DFT results

| Formula | Symmetry | System | Method | Result |
|---|---|---|---|---|
| monoclinic TaLaCa2O6 | #12 | +3.38% shear, axes [100] and [010] | DFT-PBEsol | lowest optical phonon at the zone centre (negative if imaginary) -37.01 cm⁻¹; mean electronic relative permittivity 4.511; long-wavelength refractive index (mean over directions) 2.124 |
| tetragonal CdRb3H5 | #140 | - | r²SCAN+D4 | lowest optical phonon at the zone centre (negative if imaginary) 41.28 cm⁻¹; mean electronic relative permittivity 2.931; long-wavelength refractive index (mean over directions) 1.712; birefringence (extraordinary less ordinary index) 0.023 |